Relaxed structures from a DFT study of Ge on W's site at the ⟨100⟩ edge dislocation in W (Im-3m)

They can include metastable forms and reference structures, such as a clean host or a free molecule. Learned potentials proposed many of the starting structures, and made any amorphous part.

The defect in the dipole's cell (GeW587), relaxed in PBEsol with the first 382 atoms held:
588
Lattice="33.445 0 0 0.0809 31.2054 2.2307 0 0 8.9226" pbc="T T T"
W 2.45 0.112 2.232
W 15.821 0.064 2.232
W 5.795 0.27 2.232
W 12.425 0.322 2.232
W 9.115 0.389 2.233
W 24.232 1.835 2.231
W 20.968 1.888 2.232
W 27.504 1.912 2.231
W 30.802 2.045 2.232
W 17.658 2.068 2.232
W 0.664 2.185 2.232
W 3.999 2.333 2.232
W 14.274 2.309 2.232
W 7.396 2.539 2.232
W 10.779 2.627 2.232
W 22.636 4.068 2.231
W 25.859 4.076 2.231
W 19.402 4.161 2.232
W 29.096 4.163 2.231
W 16.137 4.323 2.232
W 32.348 4.284 2.231
W 2.171 4.414 2.232
W 12.809 4.541 2.233
W 5.481 4.56 2.232
W 8.957 4.834 2.232
W 21.084 6.326 2.231
W 24.266 6.288 2.231
W 27.449 6.329 2.231
W 17.896 6.437 2.232
W 30.641 6.422 2.231
W 0.392 6.541 2.232
W 14.69 6.59 2.232
W 3.595 6.667 2.232
W 11.393 6.681 2.233
W 6.807 6.814 2.232
W 22.718 8.534 2.231
W 25.854 8.534 2.232
W 19.59 8.608 2.232
W 28.993 8.598 2.231
W 16.487 8.743 2.232
W 32.126 8.707 2.232
W 1.792 8.837 2.232
W 13.454 8.913 2.232
W 4.85 8.987 2.232
W 7.802 9.185 2.233
W 10.563 9.183 2.232
W 21.205 10.814 2.231
W 24.3 10.77 2.231
W 27.401 10.803 2.231
W 18.135 10.932 2.232
W 30.495 10.9 2.231
W 0.12 11.032 2.232
W 15.109 11.109 2.232
W 3.159 11.185 2.232
W 12.132 11.34 2.232
W 6.156 11.366 2.233
W 9.147 11.52 2.232
W 31.969 13.237 2.232
W 16.683 13.304 2.232
W 1.557 13.392 2.232
W 13.679 13.516 2.232
W 4.576 13.559 2.232
W 7.603 13.698 2.233
W 10.657 13.694 2.232
W 33.437 15.603 2.232
W 15.21 15.702 2.232
W 3.022 15.76 2.233
W 6.063 15.893 2.233
W 9.124 15.944 2.233
W 12.184 15.875 2.233
W 1.46 17.969 2.232
W 4.512 18.101 2.233
W 13.72 18.072 2.232
W 7.584 18.179 2.233
W 10.661 18.172 2.233
W 2.935 20.306 2.233
W 6.028 20.403 2.233
W 9.13 20.437 2.233
W 12.224 20.392 2.233
W 4.436 22.608 2.233
W 7.576 22.673 2.232
W 10.712 22.672 2.233
W 2.789 24.784 2.233
W 5.981 24.877 2.233
W 9.164 24.918 2.233
W 12.345 24.88 2.233
W 1.082 26.922 2.233
W 4.334 27.044 2.233
W 14.027 27.045 2.232
W 7.571 27.131 2.233
W 10.794 27.138 2.233
W 32.765 29.021 2.232
W 15.771 29.138 2.232
W 2.628 29.161 2.232
W 5.926 29.295 2.233
W 12.462 29.318 2.232
W 9.198 29.371 2.233
W 17.608 31.142 2.232
W 30.98 31.095 2.232
W 0.782 0.036 4.463
W 4.119 0.189 4.463
W 14.101 0.205 4.463
W 7.46 0.346 4.463
W 10.766 0.388 4.463
W 22.601 1.844 4.462
W 25.863 1.861 4.462
W 19.317 1.969 4.462
W 29.15 1.976 4.462
W 32.454 2.115 4.462
W 15.971 2.182 4.463
W 2.324 2.257 4.463
W 5.684 2.424 4.463
W 12.457 2.529 4.462
W 9.075 2.605 4.463
W 21.022 4.102 4.462
W 24.245 4.059 4.462
W 27.475 4.113 4.462
W 17.77 4.238 4.462
W 30.719 4.221 4.462
W 0.532 4.348 4.462
W 14.488 4.428 4.463
W 3.808 4.481 4.462
W 7.179 4.674 4.463
W 10.594 4.912 4.462
W 22.674 6.297 4.462
W 25.855 6.3 4.462
W 19.489 6.374 4.462
W 29.042 6.37 4.462
W 16.29 6.512 4.463
W 32.237 6.48 4.462
W 1.988 6.603 4.462
W 5.187 6.731 4.463
W 13.061 6.655 4.463
W 8.479 6.904 4.462
W 24.284 8.525 4.462
W 21.151 8.563 4.462
W 27.423 8.559 4.462
W 30.56 8.65 4.462
W 18.032 8.67 4.462
W 0.24 8.77 4.463
W 14.951 8.826 4.463
W 3.329 8.908 4.463
W 11.968 9.009 4.462
W 6.335 9.067 4.464
W 9.197 9.36 4.463
W 22.75 10.782 4.462
W 25.85 10.777 4.462
W 28.95 10.845 4.462
W 19.666 10.865 4.462
W 16.614 11.014 4.463
W 32.033 10.962 4.462
W 1.644 11.107 4.463
W 13.614 11.212 4.463
W 4.661 11.273 4.463
W 7.637 11.475 4.463
W 10.658 11.481 4.463
W 0.043 13.313 4.463
W 15.179 13.408 4.463
W 3.068 13.475 4.463
W 6.085 13.639 4.463
W 12.176 13.619 4.463
W 9.13 13.722 4.463
W 1.507 15.683 4.463
W 4.54 15.831 4.463
W 13.7 15.797 4.463
W 7.59 15.933 4.464
W 10.656 15.926 4.463
W 2.984 18.04 4.463
W 12.194 18.133 4.463
W 6.046 18.15 4.464
W 9.123 18.187 4.464
W 4.48 20.361 4.463
W 7.579 20.429 4.463
W 10.68 20.424 4.464
W 2.869 22.557 4.463
W 6.007 22.647 4.463
W 12.279 22.643 4.463
W 9.146 22.681 4.463
W 4.387 24.836 4.464
W 7.574 24.906 4.463
W 10.756 24.91 4.463
W 2.711 26.986 4.463
W 5.955 27.093 4.463
W 9.185 27.148 4.463
W 12.408 27.104 4.463
W 0.975 29.091 4.463
W 4.28 29.231 4.463
W 14.113 29.237 4.463
W 7.566 29.345 4.463
W 10.829 29.363 4.463
W 32.647 31.17 4.463
W 2.45 0.112 6.693
W 15.821 0.064 6.694
W 5.795 0.27 6.694
W 12.425 0.322 6.694
W 9.115 0.389 6.694
W 24.232 1.835 6.693
W 20.968 1.888 6.693
W 27.504 1.912 6.693
W 30.802 2.045 6.693
W 17.658 2.068 6.693
W 0.664 2.185 6.693
W 3.999 2.333 6.693
W 14.274 2.309 6.694
W 7.396 2.539 6.694
W 10.779 2.627 6.694
W 22.636 4.068 6.693
W 25.859 4.076 6.693
W 19.402 4.161 6.693
W 29.096 4.163 6.693
W 16.137 4.323 6.693
W 32.348 4.284 6.693
W 2.171 4.414 6.693
W 12.809 4.541 6.694
W 5.481 4.56 6.694
W 8.957 4.834 6.694
W 21.084 6.326 6.693
W 24.266 6.288 6.693
W 27.449 6.329 6.693
W 17.896 6.437 6.693
W 30.641 6.422 6.693
W 0.392 6.541 6.693
W 14.69 6.59 6.693
W 3.595 6.667 6.693
W 11.393 6.681 6.694
W 6.807 6.814 6.693
W 22.718 8.534 6.693
W 25.854 8.534 6.693
W 19.59 8.608 6.693
W 28.993 8.598 6.693
W 16.487 8.743 6.693
W 32.126 8.707 6.693
W 1.792 8.837 6.693
W 13.454 8.913 6.693
W 4.85 8.987 6.694
W 7.802 9.185 6.694
W 10.563 9.183 6.694
W 21.205 10.814 6.693
W 24.3 10.77 6.692
W 27.401 10.803 6.693
W 18.135 10.932 6.693
W 30.495 10.9 6.693
W 0.12 11.032 6.693
W 15.109 11.109 6.693
W 3.159 11.185 6.693
W 12.132 11.34 6.693
W 6.156 11.366 6.694
W 9.147 11.52 6.694
W 31.969 13.237 6.693
W 16.683 13.304 6.693
W 1.557 13.392 6.693
W 13.679 13.516 6.694
W 4.576 13.559 6.694
W 7.603 13.698 6.694
W 10.657 13.694 6.694
W 33.437 15.603 6.694
W 15.21 15.702 6.693
W 3.022 15.76 6.694
W 6.063 15.893 6.694
W 9.124 15.944 6.694
W 12.184 15.875 6.694
W 1.46 17.969 6.694
W 4.512 18.101 6.694
W 13.72 18.072 6.694
W 7.584 18.179 6.694
W 10.661 18.172 6.694
W 2.935 20.306 6.694
W 6.028 20.403 6.694
W 9.13 20.437 6.694
W 12.224 20.392 6.694
W 4.436 22.608 6.694
W 7.576 22.673 6.694
W 10.712 22.672 6.694
W 2.789 24.784 6.694
W 5.981 24.877 6.694
W 9.164 24.918 6.694
W 12.345 24.88 6.694
W 1.082 26.922 6.694
W 4.334 27.044 6.694
W 14.027 27.045 6.694
W 7.571 27.131 6.694
W 10.794 27.138 6.694
W 32.765 29.021 6.693
W 15.771 29.138 6.694
W 2.628 29.161 6.694
W 5.926 29.295 6.694
W 12.462 29.318 6.694
W 9.198 29.371 6.694
W 17.608 31.142 6.693
W 30.98 31.095 6.693
W 0.782 0.036 8.924
W 4.119 0.189 8.924
W 14.101 0.205 8.925
W 7.46 0.346 8.925
W 10.766 0.388 8.925
W 22.601 1.844 8.924
W 25.863 1.861 8.924
W 19.317 1.969 8.924
W 29.15 1.976 8.924
W 32.454 2.115 8.924
W 15.971 2.182 8.924
W 2.324 2.257 8.924
W 5.684 2.424 8.925
W 12.457 2.529 8.924
W 9.075 2.605 8.925
W 21.022 4.102 8.924
W 24.245 4.059 8.924
W 27.475 4.113 8.924
W 17.77 4.238 8.924
W 30.719 4.221 8.924
W 0.532 4.348 8.924
W 14.488 4.428 8.925
W 3.808 4.481 8.924
W 7.179 4.674 8.924
W 10.594 4.912 8.924
W 22.674 6.297 8.924
W 25.855 6.3 8.924
W 19.489 6.374 8.924
W 29.042 6.37 8.923
W 16.29 6.512 8.924
W 32.237 6.48 8.924
W 1.988 6.603 8.924
W 5.187 6.731 8.925
W 13.061 6.655 8.925
W 8.479 6.904 8.924
W 24.284 8.525 8.924
W 21.151 8.563 8.924
W 27.423 8.559 8.924
W 30.56 8.65 8.924
W 18.032 8.67 8.924
W 0.24 8.77 8.924
W 14.951 8.826 8.924
W 3.329 8.908 8.924
W 11.968 9.009 8.924
W 6.335 9.067 8.925
W 9.196 9.36 8.925
W 22.75 10.782 8.924
W 25.85 10.777 8.924
W 28.95 10.845 8.924
W 19.666 10.865 8.924
W 16.614 11.014 8.925
W 32.033 10.962 8.924
W 1.644 11.107 8.925
W 13.614 11.212 8.924
W 4.661 11.273 8.925
W 7.637 11.475 8.925
W 10.658 11.481 8.925
W 0.043 13.313 8.925
W 15.179 13.408 8.924
W 3.068 13.475 8.924
W 6.085 13.639 8.925
W 12.176 13.619 8.925
W 9.13 13.722 8.925
W 1.507 15.683 8.924
W 4.54 15.831 8.924
W 13.7 15.797 8.924
W 7.59 15.933 8.924
W 10.656 15.926 8.924
W 2.984 18.04 8.924
W 12.194 18.133 8.924
W 6.046 18.15 8.924
W 9.123 18.187 8.924
W 4.48 20.361 8.924
W 7.579 20.429 8.924
W 10.68 20.424 8.924
W 2.869 22.557 8.924
W 6.007 22.647 8.924
W 12.279 22.643 8.924
W 9.146 22.681 8.924
W 4.387 24.836 8.924
W 7.574 24.906 8.924
W 10.756 24.91 8.924
W 2.711 26.986 8.924
W 5.955 27.093 8.924
W 9.185 27.148 8.924
W 12.408 27.104 8.924
W 0.975 29.091 8.924
W 4.28 29.231 8.924
W 14.113 29.237 8.924
W 7.566 29.345 8.924
W 10.829 29.363 8.924
W 32.647 31.17 8.924
W 22.768 13.034 2.231
W 25.846 13.026 2.231
W 19.71 13.135 2.232
W 28.918 13.104 2.232
W 21.244 15.336 2.229
W 24.305 15.259 2.232
W 27.368 15.311 2.229
W 30.408 15.447 2.232
W 18.221 15.51 2.232
W 22.772 17.512 2.232
W 25.828 17.5 2.233
W 28.851 17.649 2.23
W 19.758 17.704 2.23
W 31.87 17.816 2.231
W 16.752 17.908 2.231
W 24.287 19.673 2.233
W 27.272 19.836 2.234
W 21.316 19.885 2.232
W 30.265 20.025 2.229
W 18.335 20.107 2.229
W 33.306 20.176 2.232
W 15.301 20.277 2.232
W 22.92 22.043 2.224
W 25.615 21.989 2.236
W 28.56 22.221 2.225
W 20.013 22.302 2.227
W 31.628 22.371 2.23
W 1.3 22.5 2.232
W 16.958 22.464 2.231
W 13.844 22.598 2.231
W 26.594 24.383 2.231
W 22.042 24.535 2.228
W 29.821 24.538 2.231
W 18.747 24.617 2.232
W 33.032 24.665 2.232
W 15.537 24.767 2.232
W 24.475 26.373 2.237
W 27.935 26.638 2.23
W 20.613 26.672 2.229
W 31.252 26.79 2.231
W 17.293 26.882 2.232
W 22.65 28.577 2.229
W 26.032 28.666 2.229
W 19.152 28.899 2.231
W 29.426 28.871 2.232
W 24.314 30.817 2.231
W 21.003 30.885 2.232
W 27.633 30.936 2.232
W 24.306 13.018 4.462
W 21.235 13.075 4.462
W 27.383 13.056 4.462
W 18.192 13.214 4.462
W 30.446 13.166 4.462
W 22.772 15.282 4.462
W 25.839 15.271 4.462
W 19.729 15.414 4.462
W 28.89 15.373 4.462
W 31.923 15.524 4.463
W 16.716 15.607 4.462
W 24.3 17.49 4.462
W 21.255 17.592 4.462
W 27.346 17.562 4.462
W 30.36 17.735 4.463
W 18.256 17.808 4.462
W 33.385 17.895 4.462
W 15.241 17.997 4.462
W 22.774 19.722 4.462
W 25.798 19.717 4.462
W 28.764 19.939 4.462
W 19.832 20.009 4.462
W 31.781 20.102 4.463
W 1.394 20.245 4.463
W 16.826 20.196 4.462
W 13.768 20.342 4.462
W 24.243 21.82 4.462
W 27.089 22.143 4.462
W 21.485 22.21 4.463
W 30.09 22.3 4.463
W 18.493 22.384 4.462
W 33.183 22.438 4.463
W 15.405 22.536 4.463
W 24.935 24.301 4.463
W 28.227 24.474 4.462
W 20.377 24.555 4.462
W 31.432 24.604 4.463
W 1.19 24.727 4.463
W 17.145 24.693 4.462
W 13.943 24.832 4.462
W 22.832 26.296 4.463
W 26.237 26.531 4.462
W 29.614 26.724 4.462
W 18.941 26.78 4.462
W 32.894 26.858 4.463
W 15.661 26.967 4.463
W 24.352 28.604 4.462
W 20.971 28.679 4.463
W 27.742 28.78 4.462
W 31.102 28.949 4.462
W 17.457 29.025 4.462
W 22.663 30.818 4.462
W 25.969 30.861 4.462
W 19.328 31.001 4.462
W 29.309 31.016 4.462
W 22.768 13.034 6.693
W 25.846 13.026 6.693
W 19.71 13.135 6.692
W 28.918 13.104 6.692
W 21.245 15.336 6.695
W 24.304 15.259 6.692
W 27.368 15.311 6.695
W 30.408 15.447 6.693
W 18.221 15.51 6.693
W 22.772 17.512 6.692
W 25.828 17.5 6.691
W 28.851 17.649 6.694
W 19.757 17.704 6.695
W 31.87 17.817 6.693
W 16.752 17.908 6.694
W 24.287 19.673 6.692
W 27.272 19.836 6.69
W 21.317 19.884 6.693
W 30.265 20.026 6.696
W 18.335 20.107 6.696
W 33.307 20.176 6.693
W 15.301 20.277 6.693
W 22.92 22.041 6.701
W 25.616 21.991 6.687
W 28.561 22.22 6.699
W 20.013 22.302 6.698
W 31.628 22.371 6.695
W 1.3 22.5 6.694
W 16.958 22.464 6.694
W 13.844 22.598 6.693
W 26.594 24.384 6.692
W 22.042 24.534 6.695
W 29.821 24.538 6.694
W 18.747 24.617 6.693
W 33.032 24.665 6.693
W 15.537 24.767 6.693
W 24.475 26.373 6.687
W 27.935 26.638 6.694
W 20.614 26.672 6.695
W 31.252 26.791 6.694
W 17.293 26.882 6.693
W 22.65 28.577 6.696
W 26.032 28.666 6.695
W 19.152 28.899 6.694
W 29.426 28.871 6.693
W 24.313 30.817 6.693
W 21.003 30.885 6.693
W 27.633 30.936 6.692
W 24.306 13.019 8.923
W 21.234 13.075 8.923
W 27.384 13.056 8.923
W 18.192 13.216 8.924
W 30.446 13.167 8.924
W 22.771 15.279 8.923
W 25.84 15.27 8.923
W 19.729 15.412 8.924
W 28.892 15.372 8.923
W 31.924 15.524 8.924
W 16.715 15.608 8.924
W 24.298 17.474 8.923
W 21.259 17.596 8.923
W 27.342 17.563 8.923
W 30.357 17.734 8.924
W 18.259 17.808 8.924
W 33.384 17.896 8.924
W 15.242 17.998 8.924
W 22.792 19.736 8.924
W 25.778 19.724 8.923
W 28.757 19.937 8.923
W 19.842 20.016 8.923
W 31.778 20.104 8.924
W 1.393 20.245 8.925
W 16.83 20.199 8.924
W 13.769 20.342 8.924
Ge 24.253 21.857 8.923
W 27.014 22.139 8.923
W 21.554 22.223 8.925
W 30.066 22.3 8.924
W 18.517 22.387 8.923
W 33.179 22.438 8.924
W 15.411 22.536 8.924
W 24.896 24.298 8.925
W 28.23 24.468 8.923
W 20.376 24.551 8.923
W 31.431 24.602 8.924
W 1.19 24.726 8.924
W 17.144 24.692 8.924
W 13.942 24.831 8.924
W 22.841 26.267 8.924
W 26.223 26.512 8.923
W 29.605 26.722 8.924
W 18.938 26.779 8.923
W 32.893 26.856 8.924
W 15.661 26.966 8.924
W 24.353 28.601 8.923
W 20.97 28.68 8.924
W 27.742 28.778 8.923
W 31.103 28.948 8.924
W 17.457 29.025 8.924
W 22.662 30.819 8.923
W 25.968 30.861 8.923
W 19.328 31.002 8.924
W 29.307 31.015 8.924
